BaPbF6 (R-3), +2.25% shear strain between [1-100] and [0001] by DFT-r2SCAN -> mean distance to the nearest neighbour 2.168 Å, shortest distance from Ba to its first shell of neighbours 2.797 Å, longest distance from Ba to its first shell of neighbours 2.928 Å
TiSiO4 (I-4), +3% biaxial strain in the (001) plane, other dimensions held by DFT-PBEsol -> mean distance to the nearest neighbour 1.683 Å, longest distance from O to its first shell of neighbours 1.832 Å
ZrAu (P4/mmm) by DFT-r2SCAN -> mean distance to the nearest neighbour 2.983 Å, lattice constant a 3.121 Å, lattice constant c 4.016 Å, mean distance from the Zr site to its 12 nearest neighbours 3.029 Å
ScPdNiGa (F-43m), on the lattice of TiPdNiGa by DFT-r2SCAN -> mean distance to the nearest neighbour 2.616 Å, mean distance from the Sc site to its 8 nearest neighbours 2.616 Å